bare Mo(110) surface, surface Mo atom (bonded to 10 Mo, and to F of the adsorbate; 0.1 Å above the adsorbate-free surface's top heavy atom; one of 3 alike) beside intact adsorbed SiF4, coverage = 0.89/nm2
functional: r2SCAN on r2SCAN+rVV10 geometries
remark: at best metastable, as a reacted form is lower
Mo Bader charge (ground state): 0.22 e
atoms-in-molecules (AIM) charge on Mo with the core vacancy present and its charge counted: -0.22 e
range of initial-state Mo 3d5/2 core-level shifts among like atoms (max − min): 0.11 eV